DFT results

Calculations on LuB12 (Fm-3m) with r2SCAN yield a net magnetization of 0.00 μB/atom.

Calculations on B on C's site in CuSCN (P63mc) with the study of a defect (r2SCAN, against HSE06's band edges) yield an impurity formation energy for a Fermi level at the center of the band gap of 2.03 eV.

With r2SCAN for the defects, against the other code's G0W0 band edges, we obtain for cotunnite HfO2 (Pnma) a p-type limit of EF − EV(G0W0) of 1.72 eV and an n-type Fermi-level limit below the G₀W₀ conduction band edge of -0.24 eV.

Calculations on ottemannite tin sesquisulfide with r2SCAN+rVV10 yield a ΔEf of -0.52 eV/atom. Measurements on it find a formation enthalpy of -63 kcal/mol (298 K).

With r2SCAN, we obtain for the (301) surface of HfPt8 (I4/mmm) a surface energy σ of 1.84 J/m².

With HSE06, we obtain for K2ZnSiTe4 (I-42m) a net magnetization of 0.00 μB/atom.

With r2SCAN, we obtain for the (10-14) surface of In2BiTe (R-3m) a surface energy σ of 0.24 J/m².

With r2SCAN, we obtain for a neutral scandium vacancy defect (Vac_{Sc}) in Sc2IrO6 (P4_2/mnm) a total magnetic moment difference (cell with one vacancy minus perfect cell) of 3.06 Bohr magnetons.